adsorbate-free Ni(111) surface, ordered monolayer of the carboxylic acid C13H26O2 (R-COOH → RCOO* + ½ H2, R = dodecyl), 3.85 molecules per nm², 1 per cell
functional: rev-vdW-DF2
remark: this kind of calculation missed its lab check; such changes were mostly too negative
coating-induced work function change: -1.33 eV

adsorbate-free Al(111) surface, ordered monolayer of the thiol C4H10S (R-SH → RS* + ½ H2, R = butyl), 4.15 molecules per nm², 2 per cell
functional: r²SCAN+rVV10 on rev-vdW-DF2 geometries
remark: this kind of calculation missed its lab check; such changes were mostly too negative; a thicker slab binds a little more weakly
coating-induced work function change: -0.93 eV